First-principles data

monoclinic Zr₃₀KGe₆Si₂N₁₀Te₄ (P2/m) by r²SCAN → volume per atom 19.0 Å^3/atom
monoclinic GaNb₃Si₅ (2 0 1̄) (C2) by r²SCAN → surface formation energy 1.96 J/m^2